First-principles data

r²SCAN gives a Zn atom (bonded to 4 O; 2.45 Å from the defect) at interstitial H (charge -1; as a hydroxyl; nearest metals Zn at 2.4 Å, Zn at 2.4 Å, Zn at 2.4 Å, Zn at 2.7 Å and Ga at 2.9 Å) in amorphous Ga-Zn-O with Ga:Zn = 1:2 (remark: such values missed their lab check; a learned potential made the glass; it may ionize in a larger cell; metals trap two of the electrons, and in HSE06 such forms are almost never as stable as charge +1; includes a lasting rearrangement of the glass) a ⁶⁷Zn quadrupolar coupling constant C_Q of -26.1 MHz and an EFG asymmetry parameter η of 0.66.
r²SCAN predicts that a Zn atom (bonded to 4 O at 1.85 to 2.03 Å) in amorphous Ga-Zn oxide (Ga:Zn = 1:1) (defect-free, quenched sample 3) (remark: such values missed their lab check; a learned potential made the glass) has a ⁶⁷Zn quadrupolar coupling constant C_Q of -25.1 MHz and an EFG asymmetry parameter η of 0.76.
LAK on r²SCAN geometries predicts that a Zn atom (bonded to 4 O; 2.93 Å from the defect) at an O vacancy holding one H (charge +1; as H on metal; the missing O was bonded to 2 In and 2 Zn; nearest metals Zn at 2.0 Å, In at 2.1 Å, Zn at 2.1 Å, In at 2.5 Å and Zn at 2.9 Å) in amorphous In-Zn-O with In:Zn = 1:2 (remark: such values missed their lab check; a learned potential made the glass) has a ⁶⁷Zn quadrupolar coupling constant C_Q of 21.7 MHz.
r²SCAN predicts that a Zn atom (bonded to 5 O at 1.94 to 2.23 Å) in amorphous In-Ga-Zn oxide (In:Ga:Zn = 1:4:1) (defect-free, quenched sample 6) (remark: such values missed their lab check; a learned potential made the glass) has a ⁶⁷Zn quadrupolar coupling constant C_Q of 13.0 MHz and an EFG asymmetry parameter η of 0.54.